Calculated properties

With PBE, we obtain for a (0001) surface slab of HfSn2 (thickness ≈ 13 Å) a work function of 4.0 eV.